Formula	Case	Functional	Remark	Total binding energy with respect to 2 isolated F atoms (positive = stable), with the charge state held at +1 [eV]
regular As-As bond + 2 F, near the Al2O3/In0.5Ga0.5As(001) interface, As-terminated	1.2 Å below the upper Al2O3/As-terminated In0.5Ga0.5As(001) interface (interface 1), in the In0.5Ga0.5As	r2SCAN	one site in one model; the passivant doesn't stay bonded at the defect; includes a wider rearrangement of the stack; not checked against measurements	9.41